ordered CdGeAs1.5P0.5 (C2) was studied in DD-RSH-CAM with spin-orbit coupling, where its calculated excess of the smallest direct bandgap over the fundamental bandgap at the DD-RSH-CAM level equals 0.00 eV.